Calculated properties

compound  system  method  remark  net Ru growth per cycle (300 °C) [atoms/nm²]  net Ru growth per cycle (400 °C) [atoms/nm²]
thermal ALD of Ru on Ru(0001) using Ru(Me-amd)2(CO)₂ and H₂O  doses: 10 Pa for 2 s then 100 Pa for 10 s, with 5 s purges, Me-amd: N,N'-dimethylacetamidinate  a mean-field microkinetic model on r2SCAN+rVV10//rev-vdW-DF2 (worse than guessing on published processes)  this model missed its lab check; the precursor already loosens a ligand as it lands; the model has no sink for the precursor's carbon, so any that stays limits growth; self-limited growth  3.3  5.1